DFT results

compound; space group; system; theory; remark; result
WSi2; I4/mmm; Pt diffusing by the vacancy mechanism, at a W lattice site with a paired W vacancy, rich limits bounded by the pure elements or by spontaneously forming vacancies, no competing compounds included; r²SCAN; "this method missed its lab check; may not be converged with the cell's size; an upper bound; diffusion in real samples may be far faster"; "diffusion activation energy at the equilibrium vacancy concentration under W-rich conditions 9.59 eV; diffusion activation energy at the equilibrium vacancy concentration under Si-rich conditions 8.66 eV"
OH-terminated disordered RuO2 layer on Ru(0001) at 3.8 OH/nm², modelling native ruthenium oxide; -; "tricarbonyl(trimethylenemethane)ruthenium adsorbed on a full inhibitor layer of butanethiol (bound by BuSH + OH* → C4H9S* + H2O; 3.8 per nm²), 1.57 nm² slab cell, gas phase at 10 Pa"; transition-state theory on r2SCAN+rVV10; "not checked against measurements; one patch of a glass that a learned potential made; with estimated vibrations"; lg θeq for molecular adsorption at 250 °C, with no reactions considered -8.3
pristine Mo(110); -; ordered monolayer of the carboxylic acid C12H24O3 (R-COOH → RCOO* + ½ H2, R = 11-hydroxyundecyl), surface density 4.77 molecules per nm², 1 in each cell; rev-vdW-DF2; "this kind of calculation missed its lab check; a carboxylate has bent over, and binds through its carbon too"; height of the monolayer's topmost atom above that of the uncoated surface, excluding hydrogen atoms 14.4 Å
SiO2 (amorphous, dried, strained and exposed Si, free OH: 1.4/nm²); -; "Co atom (in C7H5CoO2; bonded to 7 C, and to Si of the surface) of reacted CoCp(CO)2 (inserted into a surface Si-O bond), surface concentration Γ = 0.69 nm⁻²"; r2SCAN+rVV10; "one small patch, and a learned potential made the glass; the surface is metastable, as it has a lower form; other products may be lower"; "minimum bond distance r_min(Co–C) 1.71 Å; maximum bond distance r_max(Co–C) 2.11 Å; adsorbate–surface Co–Si bond length 2.22 Å; z − z(top heavy atom of the adsorbate-free surface) 0.5 Å"
gas-phase dissociative ionization e⁻ + GaH2(NEtMe) → GaH2⁺ + NEtMe + 2 e⁻; -; -; CCSD(T)//ωB97X-D3(BJ); not checked against measurements; thermochemical threshold at 0 K 10.55 eV
Ge at the Cu(111)/β-Si3N4(0001) coincidence interface; -; 0.50 nm² of interface per solute atom, surface cell ratio 9:1, relative rotation 0°, residual Si3N4 strain -0.3% / -0.3%; r²SCAN; "not checked against measurements; an idealized interface, with no sites tried inside the Si3N4"; solute segregation energy to the lowest-energy site from a substitutional site in bulk Cu (negative if bound) -0.30 eV
insertion MoO2I2(g) + SiF2(g) → MoO2(SiF2I)I(g); -; -; PBE0-D3(BJ)//ωB97X-D3(BJ); "the same calculation in ωB97M-V missed its lab check on transition metals' reaction enthalpies; a species has a lower, rearranged form"; reaction enthalpy ΔHr (298 K) -99.6 kJ mol⁻¹
H interstitial in amorphous InGaZnO4; -; +1 charge state, Ga–OH–Zn hydroxyl, d(Ga–O) = 1.88 Å, d(Zn–O) = 2.06 Å, d(H···O) = 1.77 Å to the next O; r²SCAN; "a learned potential made the glass; this method's wavenumbers just missed their lab check"; "ω(O-H), harmonic stretch 3237 cm^-1; interatomic distance of the O–H bond 0.992 Å; Bader charge on H 0.62 e"
amorphous gallium-zinc oxide (1:1 Ga:Zn); -; "O atom (of a hydroxyl; neighbours Ga at 1.90 Å (which has 4 O), Zn at 2.14 Å (4 O), Zn at 2.33 Å (4 O); H at 0.989 Å; 0.99 Å from the defect) at interstitial H (charge +1; as a hydroxyl; nearest metals Ga at 2.4 Å, Ga at 2.6 Å, Zn at 2.6 Å, Zn at 2.6 Å and Zn at 2.6 Å)"; r²SCAN; "such values missed their lab check; a learned potential made the glass; includes a lasting rearrangement of the glass"; "¹⁷O C_Q -5.29 MHz; EFG asymmetry parameter η 0.12"
amorphous In-Ga-Zn-O (In:Ga:Zn = 2:1:2); -; "O atom (neighbours Zn at 1.94 Å (which has 3 O), In at 2.13 Å (4 O), In at 2.16 Å (5 O), In at 2.37 Å (5 O); 2.38 Å from the defect) at an O vacancy holding one H (charge +1; as H on metal; the missing O was bonded to 3 In and 1 Zn; nearest metals Zn at 1.8 Å, In at 2.2 Å, In at 2.4 Å, In at 2.6 Å and In at 3.2 Å)"; HSE06 ΔSCF on r2SCAN geometries; "not checked against measurements; a learned potential made the glass; without the cell's charged background, about 0.2 eV higher per unit of positive charge"; oxygen 1s core-level binding energy minus its mean value in the film without defects 0.16 eV
amorphous HfO2 film surface with an areal OH density of 6.7/nm²; -; "HfI4 adsorbed on a full inhibitor layer of acetylacetone (enol) (bound by Hacac + OH* → C5H7O2* + H2O; 3.3 per nm²), less one molecule per cell,, 1.19 nm² periodic slab model"; HSE06-D3(BJ)//r2SCAN+rVV10; "not checked against measurements; includes a rearrangement of the surface; one patch of a glass that a learned potential made"; E_ads of the molecule (negative = bound) -2.11 eV
EtOH adsorbed on bare CoSi2(111), ending in a Si-Co-Si trilayer; -; coverage 0.91 per nm², intact; rev-vdW-DF2; -; minimum O-Si distance between adsorbate O and surface Si 1.94 Å
bare (110) face of RuAl; -; "Cl atom (in Cl4Ta; bonded to Ta, and to Ru of the surface) of reacted TaCl5 (split into Cl4Ta (on Al and Ru) and Cl (on Al and Ru)), surface concentration Γ = 1.00 nm⁻²"; r2SCAN ΔSCF on r2SCAN+rVV10 geometries; "its lab check passed, but had no case like this; other products may be lower"; Cl 2p3/2 BE (vs. EF, one-point calibration to experiment) 198.79 eV
gaseous Y(SH); -; name: (sulfanyl)yttrium; ωB97M-V//ωB97X-D3(BJ); -; spin degeneracy of the electronic ground state 1
rock salt Al0.75Sc0.25N with P on 8.33% of the anion sites; -; fully relaxed, single Al36Sc12P4N44 SQS; LDA; not checked against measurements; unit-cell edge length a 4.253 Å
Ge(100)-p(2×2) + 6.3 Br/nm², adsorbed on the bare buckled-dimer surface; -; removal of one surface atom as GeBr2(g), in-plane supercell area: 1.28 nm2; RPBE//r2SCAN+rVV10; "not checked against measurements; an upper bound"; lowest removal energy found among the sites, with any ligands supplied by the surface 1.63 eV
CH3CH2CH2CH(ads) on Ir(111); -; -; rev-vdW-DF2; -; "nearest surface Ir distance from adsorbate C 2.09 Å; nearest surface Ir distance from adsorbate H 1.98 Å; maximum C-C bond length within the adsorbate 1.53 Å; C–H bond length in the adsorbate 1.15 Å"
vacant Si site on the Si-terminated (0001) facet of CaSi2 in the R-3m structure; -; most stable bulk-truncated termination; r²SCAN; "not checked against measurements; this ideal face wouldn't be stable in equilibrium"; ΔEf^eff vs. stoichiometric bulk at 300 °C 1.08 eV
SiH2(NHtBu)2 adsorbed on Ru(0001), with a full layer of H in fcc hollows; -; adsorbed as the whole molecule, 0.63 per square nanometre; r2SCAN+rVV10; at best metastable, as a reacted form is lower in r2SCAN+rVV10; "sum of the net atomic Bader charges over the adsorbate 0.33 e; work function change upon adsorption -0.86 eV"
bare (10-10) face of AlN; -; "surface N atom (bonded to 2 Al, and to C of the adsorbate; 0.1 Å above the adsorbate-free surface's top heavy atom) beside reacted CF2 (split into CF (on Al and N) and F (on Al)), surface concentration Γ = 1.08 nm⁻²"; r2SCAN on r2SCAN+rVV10 geometries; other products may be lower; "ground-state q_Bader(N) -1.83 e; final-state partial charge on N from Bader analysis, including the charge of the core hole -1.47 e"
CH2NCCH(ads) on NiSi(111) with Ni/Si termination; -; -; detailed balance with unit sticking on optB88-vdW//rev-vdW-DF2; the same calculation in rev-vdW-DF2 missed its lab check on binding energies; "desorption rate constant at 200 °C, log10(k/s⁻¹) -18.1; desorption rate constant at 300 °C, log10(k/s⁻¹) -11.5; desorption rate constant at 400 °C, log10(k/s⁻¹) -6.9"
amorphous Ta2O5 with 4.7 OH per nm²; -; "reaction O-H* + Ru(EtCp)2 → O-Ru(EtCp)* + EtCpH (Ru(EtCp)2 = bis(ethylcyclopentadienyl)ruthenium) at a full inhibitor layer of acetylacetone (enol) (bound by Hacac + OH* → C5H7O2* + H2O; 3.1 per nm²), less one molecule per cell,, 1.27 nm² cell"; r2SCAN+rVV10; "not checked against measurements; a lower path may exist; one patch of a glass that a learned potential made; the slab has a lower form"; "apparent activation energy relative to the separated reactants 1.25 eV; energy barrier with respect to the adsorbed state 2.37 eV; shift of the transition-state energy by the inhibitor, inhibited less uninhibited surface, each at its best site 1.12 eV"
aqueous-phase hydrolysis of the Si-O linkage by H3O⁺ in the Si(OH)3-OSi(OH)3 cluster representing SiO2; -; 3 additional explicit water molecules, 1 M etchant, associative mechanism; PBE0-D3(BJ)/SMD//B3LYP-D4; "this method missed its lab check; probably too high, as the hydronium must stay beside the bond"; "free energy of the pre-reaction complex with respect to the isolated reactants at 25 °C 13.7 kJ mol⁻¹; free energy of TS1 (Si–O formation with H transfer) relative to the isolated reactants at 25 °C 89.9 kJ mol⁻¹; G_rel of the intermediate (adduct, 25 °C, separated reactants as reference) 83.4 kJ mol⁻¹; Gibbs free energy of TS2 (Si–O bond cleavage with H transfer) relative to the separated reactants at 25 °C 85.4 kJ mol⁻¹; ΔG of the product complex vs. separated reactants (25 °C) 39.4 kJ mol⁻¹"
reaction Ru(tmm)* → Ru(CH2C(CH)CH2)* + H* on Ru/Si-terminated CsCl-type RuSi(110); -; tmm: trimethylenemethane; rev-vdW-DF2; this method missed its lab check; forward activation barrier from the adsorbed reactant 1.05 eV
the aqueous conversion of [Co(HO2)(O2)(H2O)4] (octahedral, quintet, ligand bound by 2 O, protonated at O) to [Co(HO2)(O2)(H2O)3] (trigonal bipyramidal, quintet, ligand bound by 2 O, protonated at O); -; "balanced by liquid water; ligand, in any protonation state: peroxide"; LC-ωPBE-D3(BJ)/SMD//B3LYP-D4 with no outer waters; "not checked against measurements; a ligand is largely a radical, so the oxidation state is only formal"; standard Gibbs free energy change at 25 °C 6.4 kJ mol⁻¹
pair of neutral H and Ba atoms in vacuum; -; barium projectile, hydrogen target at rest, energies in the laboratory system, classical scattering by the repulsive branch of the lowest state identified; scalar-relativistic r2SCAN; not checked against measurements; "nuclear stopping cross section per target atom at a projectile energy of 13724 eV 278 eV Å²; nuclear stopping cross section per target atom at a projectile energy of 41171 eV 374 eV Å²; nuclear stopping cross section per target atom at a projectile energy of 137237 eV 445 eV Å²; nuclear stopping cross section per target atom at a projectile energy of 411711 eV 434 eV Å²"
the gas-phase dissociation Si(nPr)F3⁻ → Si(nPr)F2⁻ + F; -; -; ωB97M-V//ωB97X-D3(BJ); "not checked against measurements; the ion is at best metastable; a dipole-bound anion wouldn't show in this basis"; D(0 K) 4.41 eV
bixbyite Sc2O3; -; As substituting for O; r²SCAN; -; "r_min(As–O), charge state q = +5 1.75 Å; displacement of As from the lattice site in charge state +5 1.63 Å; r_min(As–O), charge state q = +4 1.78 Å; displacement of As from the lattice site in charge state +4 1.73 Å; r_min(As–O), charge state q = +3 1.84 Å; displacement of As from the lattice site in charge state +3 1.72 Å"
free-electron attachment to vapor-phase ZnCl2(OH2) releasing one chlorine atom and leaving ZnCl(OH2)⁻ as a loosely bound adduct of its fragments; -; -; CCSD(T)//ωB97X-D3(BJ); not checked against measurements; thermochemical threshold at 0 K 2.46 eV
Si-I; -; complex formed by substitutional Sb and Cl at an interstitial site, total spin moment of 1 μB in the +1 charge state and 0 μB in the 0 charge state, with a metastable structure in the 0 charge state; HSE06; "one charge is never the lowest (negative U); the pair isn't bound at some charges"; "mass-weighted lattice relaxation ΔQ between the +1 and 0 charge states 6.79 amu^½ Å; max. atomic displacement, +1/0 0.92 Å"
3C-SiC; -; Cl substituting for C, defects of charge +1, ignoring scattering from mobile carriers; r2SCAN + T-matrix and Boltzmann transport; "this method missed its lab check on dopants that give free carriers; the defect's scattering is probably a little low; may not be converged in the phonon mesh"; "lattice heat conductivity for 1 × 10¹⁷ defects per cubic centimetre at 300 K 503 W/m-K; κ_lat(300 K) at a defect concentration of 1×10¹⁸ cm⁻³ 486 W/m-K; lattice thermal conductivity at 300 K for a defect concentration of 1 × 10¹⁹ cm⁻³ 400 W/m-K; lattice heat conductivity for 1 × 10²⁰ defects per cubic centimetre at 300 K 236 W/m-K; phonon heat conductivity for 1 × 10²¹ defects per cubic centimeter at 300 K 109 W/m-K"
Ta; Im-3m; randomly placed Si atoms on Ta sites, c = 3.0/100 per lattice site, no phonons, direction-averaged; PBEsol + Kubo-Greenwood; not checked against measurements; "residual resistivity ρ0 15.6 uOhm cm; residual resistivity per unit defect concentration 5.2 μΩ cm per % of sites"